DFT results

Formula  Theory  Zero-spin state above the triplet [eV]
3C-SiC:ClV⁺ with side Sn, back Sn and strain (%) = (−2, +2, −2)  r²SCAN energies of spin-polarised determinants  0.063
NV⁻ + 3 Si(cap) in a diamond host with lattice strain (+1.2%, +1.2%, 0%)  r²SCAN energies of spin-polarised determinants  0.23